HSE06+D3(BJ)//r2SCAN+rVV10 run on Zn_2 adsorbed on TMS-functionalized α-cristobalite SiO2(101) (2.4 O-TMS and 2.4 OH groups per nm²), minimum-energy configuration found, non-reacted with the surface (remark: the same calculation in r2SCAN+rVV10 missed its lab check; may include a change of the surface itself; an atom lies within the surface) finished: cohesive energy per atom of the adsorbed cluster, including its bonding to the surface, vs. free atoms (positive = bound) = 0.32 eV
HSE06+D3(BJ)//r2SCAN+rVV10 run on cluster of 4 Bi atoms on freestanding single-layer MoS2 with one S vacancy per 16 top-layer S sites, minimum-energy configuration found, non-reacted with the surface (remark: the same calculation in r2SCAN+rVV10 missed its lab check) finished: cohesive energy per atom of the adsorbed cluster, including its bonding to the surface, vs. free atoms (positive = bound) = 2.74 eV